When a Si atom (in a molecule with no bond to the surface; bonded to O and 3 C) of intact adsorbed SiMe3(OEt) on amorphous SiO2 bearing 4.1 OH groups per square nanometer (adsorbed at a surface density of 0.69 × 10¹⁴ per cm²) is calculated with r²SCAN+rVV10 (remark: one small patch, and a learned potential made the glass; the surface is metastable, as it has a lower form), the silicon–oxygen bond length is 1.69 Å, the silicon–carbon bond length is 1.86 Å and the vertical offset Δz from the highest non-H atom of the pre-adsorption surface is 0.1 Å.
When a 0°-aligned WS2 bilayer undergoing interlayer slip from AbA-BcB to AbA-CaC stacking (under 1 GPa of vertical compressive stress, atomic planes lettered upward, capitals mark anions) is calculated with optB86b-vdW (remark: not checked against measurements; sensitive to the choice of valence shells), the interlayer slip barrier is 20.45 meV per unit cell, the E_barrier/A for interlayer sliding is 2.352 meV/Å^2 and the maximum interlayer shear stress is 649 MPa.
When the third transition state in the aqueous cleavage of the Ge-O bond of Ge(OH)3-OSi(OH)3 (a cluster model of SiGe's oxide) by acid hydrolysis with H3O⁺ (3 further explicit waters, etchant at 1 mol/L, associative path; at this point: Ge-O breaks and H transfer) is calculated with ωB97M-V/SMD//B3LYP-D4, the WBI of the Ge–O bond to the leaving group is 0.17, the q_IAO(central Ge) is 1.78 e and the IAO charge on the leaving O is -0.85 e.
We ran HSE06 (relaxed in HSE06) on hydrogen interstitial defect in a-Ga-Zn-O, Ga/Zn = 1/5 (sample #4 (150 atoms), Fermi level at the CBM, relative to ½H2) (remark: a learned potential made the glass; the activation energy is too high, to judge by measurements) and found that its ΔEf(min) + ΔEm(long-range) for charge state +1 is 0.37 eV.
We ran ωB97M-V//ωB97X-D3(BJ) on gaseous Ir(Me-amd)(CO)2 (name: dicarbonyl(N,N'-dimethylacetamidinato)iridium) and found that its C 2p character of the added electron's orbital in the geometry-optimised anion is 38 %, its Ir 5d character of the added electron's orbital in the geometry-optimised anion is 21 %, its O 2p character of the added electron's orbital in the geometry-optimised anion is 14 %, its C 2s character of the added electron's orbital in the geometry-optimised anion is 7 %, its fraction of the excess-electron orbital not spanned by the occupied free-atom shells at the anion equilibrium geometry is 13 % and its root-mean-square orbital radius r_rms of the excess electron (relaxed anion) is 2.3 Å.
When a B atom (bonded to 4 H, and to Si of the surface) of intact adsorbed BH3 on Si(100)-(2×1) with the dangling bond of every dimer atom saturated by one H (adsorbed at a surface density of 0.85 × 10¹⁴ per cm²) is calculated with HSE06 ΔSCF on r²SCAN+rVV10 geometries (remark: not checked against measurements), the boron 1s core-electron binding energy shift (ΔCEBE) from B bonded to 3 H in gaseous BH3 is -4.89 eV.
When (cyclopentadienyl)tris(dimethylamido)hafnium adsorbed on a full inhibitor layer of methanesulfonic acid (bound by MeSO3H → CH3SO3* + ½ H2; 6.1 per nm²) on bare W(110) slab (in-plane cell area 1.48 nm²) is calculated with optB88-vdW//r²SCAN+rVV10 (remark: not checked against measurements), the adsorption energy for molecular (undissociated) adsorption, negative if favorable is -1.01 eV.
When interstitial H in CuAl2 (I4/mcm) (another low site, H next to 2 Al, 1.40 Å from the nearest ideal Al site) is calculated with r2SCAN (remark: not checked against measurements), the ΔE without ZPE vs. the lowest-energy r2SCAN site (H next to 2 Al) is 0.00 eV.
We ran r²SCAN+rVV10//rev-vdW-DF2 on the reaction Ru(CH3)Cp(CO)2* + O* → Ru(CH3)(CO)2* + cyclo[CH(O)CHCHCHCH]* on Ru(0001) (remark: this method puts whole depositions too far uphill) and found that its reaction energy E_rxn, non-interacting separate adsorbates is 0.55 eV.
We ran one-shot HSE06 on r²SCAN+rVV10 orbitals and geometries on a free-standing (100) film of 6 cation layers cut from rutile (P42/mnm) TiO2 (2×2 cell, with 3 H2O taken up on each face per 54 Å² cell) (remark: not checked against measurements; these methods wrongly put other TiO2 phases below rutile) and found that its energy with respect to bulk rutile (P42/mnm) and gas-phase H2O at 0 K is -3.4 meV per cation.
We ran r²SCAN+rVV10 on tricarbonyl(trimethylenemethane)ruthenium adsorbed on a full inhibitor layer of thiophene (bound by thiophene → C4H3S* + ½ H2; 3.9 per nm²), less one molecule per cell, on clean TiN(100) surface (in-plane cell area 1.78 nm²) and found that its d_min(O_molecule–Ti_surface) is 2.29 Å, its vertical position of the precursor's Ru atom relative to the topmost non-hydrogen atom of the unperturbed layer, positive above is -0.5 Å and its Q_Bader(adsorbate) is -0.09 e.
We ran HSE06 on r²SCAN geometries on amorphous Al3O3N with one added In atom (+3 charge state, Fermi level at the middle of the gap, averaged over supercells using the most stable site in each) (remark: not checked against measurements; a learned potential made the glass) and found that its solution energy relative to a free In atom is -0.56 eV.
We ran rev-vdW-DF2 on r²SCAN+rVV10 geometries on one NH3 molecule in porous organosilicate glass (SiCOH) with two methyl groups to three Si (modelled as Si27C18O45H54) (at one cell's bottleneck, centred 2.69 Å from the nearest atom of the undisturbed glass, closest contact H to O 2.36 Å) (remark: not checked against measurements; the glass is a bond-switching model; the top is approximate, as no saddle converged) and found that its permeation energy barrier ΔE_perm (top of the easiest pathway through the glass, with the free gas as zero) is -0.26 eV and its diffusion barrier (highest point on the lowest-barrier path through the glass, relative to the lowest-energy site) is 0.12 eV.
When an O atom (bonded to 2 In, 1 Ga and 1 Zn; to 1 In, 1 Ga and 1 Zn without the defect; 3.55 Å from the defect) at an O vacancy holding one H (charge +1; as H on metal; the missing O was bonded to 1 In and 3 Zn; nearest metals Zn at 1.9 Å, Zn at 2.0 Å, In at 2.0 Å, Zn at 2.8 Å and Zn at 3.3 Å) in amorphous InGaZnO4 (a-InGaZnO4) is calculated with LAK on r²SCAN geometries (remark: such values missed their lab check; a learned potential made the glass; includes a lasting rearrangement of the glass), the ¹⁷O QCC (C_Q) is -2.91 MHz.
When the gas-phase dissociative electron attachment e⁻ + SiCpH → SiH + Cp⁻ is calculated with r²SCAN-D4//ωB97X-D3(BJ) (remark: not checked against measurements), the thermochemical threshold Eth(0 K) is 1.33 eV.
We ran r²SCAN+rVV10 on the reaction GaCH3(g) → GaCH3* (adsorption of a growth species) on H-passivated GaN(0001) (2×2) surface with N adatoms (in-plane supercell area 1.05 nm²) (remark: not checked against measurements; a bond of the slab itself opens) and found that its adsorption energy (negative values indicate binding) is -2.53 eV.
We ran scalar-relativistic ωB97M-V on an isolated neutral Ag–Te atom pair (lowest-lying state found, central collision (b = 0), energy in the centre-of-mass frame) (remark: not checked against measurements) and found that its distance of closest approach at 1000 eV is 0.723 Å and its distance of closest approach at 3000 eV is 0.523 Å.
When the reaction MoO2Cl2 → MoO2Cl* + Cl* at a full inhibitor layer of ethanethiol (bound by EtSH → C2H5S* + ½ H2; 5.9 per nm²), less one molecule per cell, on bare Mo(110) slab (lateral cell area 1.54 nm², under 10 Pa of gas) is calculated with transition-state theory on optB88-vdW//r²SCAN+rVV10 (remark: not checked against measurements; from a constrained structure, not a true saddle; the adsorbed precursor is ionized, so this holds only at about one per cell; the rate leaves out the wait in a deeper state, so may be far too fast; the top may be a constrained point on the way into the layer; with estimated vibrations), the Arrhenius activation energy for reaction from the adsorbed state (400 °C) is 0.00 eV and the log10 of the surface reaction rate constant relative to the adsorbed state, k in s⁻¹, T = 400 °C is 12.2.
We ran r²SCAN+rVV10 on P42/nmc tetragonal HfO2, Al on 6.25% of cation sites, compensating O vacancies on 1.56% of O sites (lattice-matched to the polar phase's (111) plane under -2% biaxial strain, own minimum-energy orientation, cation disorder from a single Hf30Al2O63 SQS) (remark: the tetragonal cell is distorted, and is tetragonal only on average) and found that its volume per cation is 32.69 Å3 and its half the trace of the in-plane stress tensor (tensile positive) is -3.8 GPa.
We ran HSE06 (partly with r²SCAN force constants) + T-matrix and Boltzmann transport on F on C's site in C (Fd-3m) (neutral, 1 unpaired electron, 1e20 defects/cm³) (remark: the same calculation in r2SCAN missed its lab check; leaves out scattering by the defect's spin or reorientation; from a small supercell, whose images affect the defect strongly) and found that its phonon thermal conductivity at 300 K with the defect's mass mismatch but unchanged force constants is 1830 W/m·K and its lattice thermal conductivity κL at 300 K including only the force-constant perturbation of the defect is 768 W/m·K.
We ran harmonic transition-state theory on RPBE//rev-vdW-DF2 on the reaction of adsorbed Al(N(CH3)2)3 with adsorbed RhCl(CO)2 to give adsorbed Al(N(CH3)2)3Cl and Rh(CO)2 on the Al/Rh-terminated (110) surface of RhAl and found that its log10 of the site-normalized forward rate constant in s⁻¹ at unit coverages, 200 °C is 0.5, its log10 of the site-normalized forward rate constant in s⁻¹ at unit coverages, 300 °C is 2.7, its log10 of the site-normalized forward rate constant in s⁻¹ at unit coverages, 400 °C is 4.2 and its log₁₀(k_−1/s⁻¹), reverse step, per site with θ = 1 for each reacting adsorbate, T = 300 °C is 3.5.
When the gas-phase dissociation nBuSH → CH2CH2SH + C2H5 (parent molecule: 1-butanethiol) is calculated with CCSD(T)//ωB97X-D3(BJ) (remark: not checked against measurements), the bond dissociation energy at 0 K is 3.70 eV.
We ran rev-vdW-DF2//r²SCAN+rVV10 on the reaction 1/2 Cl2(g) → Cl(surface) on Cl/Ge(100), coverage 4.7 Cl nm⁻², adsorbed on the clean p(2×2) buckled-dimer reconstruction (1.28 nm² slab cell) (remark: r2SCAN+rVV10 missed its lab check on metals) and found that its mean energy of reaction for building up this coverage from zero is -1.98 eV and its coverage-averaged reaction energy, 3.1 nm⁻² → this coverage is -1.94 eV.
We ran r²SCAN+rVV10//rev-vdW-DF2 on the reaction WOI2* → WI2* + O* on Si-terminated tetragonal WSi2(112) (remark: the same calculation in rev-vdW-DF2 missed its lab check; the surface itself rearranges; the saddle has no imaginary mode on a rigid slab; the barrier may be too low, as DFT didn't follow the whole path) and found that its activation energy (Ea) relative to the adsorbed reactant state is 0.60 eV.
We ran harmonic transition-state theory on rev-vdW-DF2 on the reaction RhCp(CO)2* → RhCp(CO)* + CO* on Si-terminated MnP-type RhSi(011) (axes b < a < c) (remark: this method missed its lab check on barriers; the barrier may be too low, as DFT didn't follow the whole path) and found that its log10(kf/s⁻¹) at 200 °C is 8.7, its log10(kf/s⁻¹) at 300 °C is 9.5, its log10(kf/s⁻¹) at 400 °C is 10.1, its log₁₀(k_−1/s⁻¹), reverse step, per site with θ = 1 for each reacting adsorbate, T = 300 °C is 3.1 and its log10 of the reactive sticking probability at 300 °C is 0.0.
We ran r2SCAN on a carbon-on-oxygen substitution next to a fluorine-on-oxygen substitution in bixbyite indium oxide (Ia-3) (charge -1, atom: C with 4 In at 2.12 to 2.16 Å, part of the defect) and found that its QTAIM atomic charge of C in the ground state is -1.37 e.
When an O atom (bonded to Ru, and to Zr of the surface; one of 2 alike) of intact adsorbed RuO4 on hydroxylated monoclinic ZrO2(-111) surface (4.5 bridging OH/nm²) (adsorbed at a surface density of 0.75 × 10¹⁴ per cm²) is calculated with r²SCAN on r²SCAN+rVV10 geometries (remark: a bond of the surface opens), the atoms-in-molecules (AIM) charge on O in the ground state is -0.79 e and the spread of initial-state O 1s binding-energy shifts over like sites (maximum minus minimum) is 0.13 eV.
When neutral Mo–O bond hydrolysis in MoO2(OH)–OMoO2OH (MoO3 cluster model) in water (hydrolysis in pure water, 3 additional explicit water molecules) is calculated with PBE0-D3(BJ)/SMD//B3LYP-D4 (remark: this method missed its lab check; the change with temperature is unreliable; rough, as its top isn't a saddle; the metal has fewer neighbors than in many solids, so may react far more easily than its film; the metal may hold too few waters; ωB97M-V's barriers on metals are below measured ones; forms with a further bridge, which can be much lower, were left out), the lg(k/s⁻¹) per bond from Eyring theory in pure H2O at 80 °C is 9.2 and the lg(k/s⁻¹) per bond from Eyring theory in pure H2O at 160 °C is 8.4.
We ran RPBE//rev-vdW-DF2 on CH2OH adsorbed on the (110) facet of tetragonal-phase MoSi2 terminated by molybdenum and silicon (remark: the same calculation in rev-vdW-DF2 missed its lab check) and found that its ΔE_form with CH4, H2O and H2 gases as the energy reference is 1.76 eV.
We ran ωB97X-D3(BJ) on the reactant complex of the gas-phase oxidative addition MoCl4 + CH3OH → MoH(CH3O)Cl4 (triplet) and found that its O–H separation for the bond that undergoes scission in the reaction is 0.97 Å, its MBO of the O–H bond that breaks in the reaction is 0.94, its Mo-O bond distance (bond that forms during the reaction) is 2.26 Å, its Mayer bond index of the Mo-O bond that the reaction creates is 0.28, its Mo-H bond distance (bond that forms during the reaction) is 2.76 Å and its Mayer bond index of the Mo-H bond that the reaction creates is 0.00.
When the product-side complex on the gas-phase ligand-exchange pathway from IrCl(CO)3 + Zn(C2H5)2 to Ir(C2H5)(CO)3 + Zn(C2H5)Cl (multiplicity: singlet) is calculated with PW6B95-D3(BJ)//ωB97X-D3(BJ) (remark: not checked against measurements), the enthalpy relative to the separated reactants at 298 K is -98.1 kJ mol⁻¹.
We ran r²SCAN+rVV10//rev-vdW-DF2 on CH3NH2* → CH2NH2* + H* on Co/Si-terminated CoSi(100) (remark: the same calculation in rev-vdW-DF2 missed its lab check; the slab's lower magnetic state isn't used) and found that its activation energy (Ea) relative to the adsorbed reactant state is 1.08 eV and its transition-state energy referenced to the vapour-phase reactant is -0.53 eV.